First-principles data

r2SCAN+rVV10 gives I_Se (6-fold site) in a sheet of Bi₂Se₂Te (1 in 14) (remark: doubtful) a work function of 4.00 eV.
PET-MAD-S 1.6 (machine-learned potential) predicts that a Ba₂MgB₂S₆(1 0 0) slab (C2/m) (14.9 Å film) has a specific surface energy of 0.48 J/m2.
r2SCAN+SOC predicts that a BaSrIrGa(112̄0) slab (R3m) (8.7 Å film) has a work function of 2.68 eV.
r2SCAN+rVV10 gives a FeTi₂Si₂(0 1 0) slab (C2/m) (3.7 Å film) a work function of 4.58 eV.
r2SCAN gives a Ti₄RuFe₃(1 1 0) slab (P4/mmm) (4.2 Å film) a mean NN distance of 2.381 Å, a distance between the top and bottom atomic planes of the slab of 2.078 Å and a shortest interatomic distance of 2.349 Å.
HSE06 gives VNi₆In (P4/mmm) (remark: doubtful: the average over energy may be far from the value at the Fermi level itself, and can even change the other way) a density of states within about 0.4 eV of the Fermi energy of 0.265 states/eV per atom.
mBEEF predicts that a PrMn₂Ge₂(1 0 0) slab (I4/mmm) (3.9 Å film) has a net magnetic moment μ of 1.95 μB per atom.
r2SCAN gives In_Pd in CaPdAl₆ (P4/mmm) (1 in 4) an energy of substitution of 2.93 eV.
r2SCAN predicts that Ga substituting for Sn in SrSn2 (P-3m1) (1 in 18) has an energy of substitution of -0.08 eV.
r2SCAN gives Ge₃Sn₅ (Fmm2) a formation energy from the elements of 0.05 eV/atom.
HSE06 predicts that an Ag₆ZnSn₂(1 1 0) slab (Immm) (8.5 Å film) (remark: doubtful) has a density of states within about 0.2 eV of the Fermi energy of 0.274 states/eV per atom.
TASK predicts that GaAlBAs3 (Cm) has a calculated largest spacing between adjacent energy levels near the Fermi level of 1.324 eV and a calculated energy gap between occupied and unoccupied states of 1.324 eV.
r2SCAN predicts that a slab cut parallel to the (010) plane of Y₃Au₂Zn₃ (about 10 Å thick (on the ordered crystal's own axes), with Gd for the outermost Y) has a net magnetic moment μ of 1.01 μB per atom.
r2SCANh gives V substituting for Hf in HfTe5 (Cmcm) (1 in 6) (remark: doubtful: the k-mesh, or the interpolation on it, may be too coarse) a net spin magnetisation per cell of 3 μB.
sX-LDA predicts that a slab cut parallel to the (010) plane of Sr₂Zn₃O₅ (about 8 Å thick (on the ordered crystal's own axes), with Cd for the outermost Zn) has a calculated lowest direct band-gap energy E_dir of 2.625 eV.
HSE06 predicts that neutral V_Ca (site 2 of 2) in Ca₄Sn₃GeN₈ (R3̄m) (32-atom cell, from the pure elements) (remark: doubtful: it includes the strain energy of another functional's geometry) has an energy of formation of 6.58 eV.
HSEsol gives CaTi₂O₄ (Cmcm) a density of states within about 0.4 eV of the Fermi energy of 0.080 states/eV per atom.
r2SCAN gives Hf₃Nb₂Mo₃C₄ (P3m1) a density of states within about 0.4 eV of the Fermi energy of 0.675 states/eV per atom.
optB88-vdW predicts that neutral Hᵢ in Al₃As₂Sb (Pm) (48-atom cell, from the pure elements) (remark: doubtful: it includes the strain energy of another functional's geometry) has an energy of formation of 1.39 eV.
AM05 gives BaAu₄As₂ (C2/m) a density of states within about 0.2 eV of the Fermi energy of 0.272 states/eV per atom.
PBEsol gives neutral V_Bi in Sc₂BiTe (R3̄m) (28-atom cell, from the pure elements) an energy of formation of 2.76 eV.
PET-OMat-S (machine-learned potential) predicts that Sn_C in Si₄CGe₃ (P3m1) (1 in 4) has an energy of substitution of -2.70 eV.
r2SCAN gives Ni substituting for Fe (12-fold site) in Fe5GaP (P4/mmm) (1 in 20) a lattice parameter a of 3.648 Å, a c-axis lattice parameter of 6.474 Å, an average of the 12 shortest interatomic distances from the doping site of 2.573 Å and a ΔV_atom/V_atom of 0.090 %.
HSE12s predicts that ThRh₂B₂C (I4/mmm) has a density of states within about 0.4 eV of the Fermi energy of 0.146 states/eV per atom.